DFT results

| Formula | Space group | System | Theory | Remark | Result |
|---|---|---|---|---|---|
| monoclinic Sn3GeO4 | #8 | - | rev-vdW-DF2 | doubtful: the cell's symmetry or starting geometry may have kept it from a lower structure | length of lattice vector a 5.023 Å; lattice parameter b 4.623 Å; lattice constant c 11.83 Å; volumetric mass density 5.961 g/cm^3; average nearest-neighbour interatomic distance 2.082 Å; angle β between the conventional lattice vectors a and c 91.31 degrees |
| orthorhombic TiZrSr2O6 | #38 | started as Amm2 | rigid-ion Morse (force field) | doubtful | atomic volume 13.3 Å³/atom |